Simulation summary

Task: estimate the hybrid DFT (HSE06) result for a neutral Zn-on-Mg antisite in Sr5MgZn2 [Fmmm] (32-atom cell).
Answer: DOS within ~0.4 eV of E_F 0.940 states/eV per atom

Q: What does r²SCAN+SOC give for PuCl3 (plutonium trichloride) [P63/m, no. 176] (remark: doubtful)?
A: The DOS within ~0.4 eV of E_F is 0.698 states/eV per atom.

Task: estimate the DFT (r2SCAN) result for the N_O defect in fluorite plutonium(IV) oxide (sublattice concentration 1/16) (remark: doubtful: the cell isn't fully relaxed).
Answer: DOS within ~0.4 eV of E_F 0.529 states/eV per atom, near-E_F spin polarization 100 %, cell spin magnetic moment 31 μ_B and maximum local spin moment 4.116 μ_B

Q: What does HSE12s give for In3IrRhTi3 [P-6, no. 174]?
A: The DOS within ~0.4 eV of E_F is 0.302 states/eV per atom.